First-principles data

Q: What does LDA give for orthorhombic intermetallic AuGa (100) [Pnma, orthorhombic] (12.4 Å thin film)?
A: The near-Fermi-level density of states (DOS, window half-width ≈ 0.2 eV) is 0.315 states/eV per atom.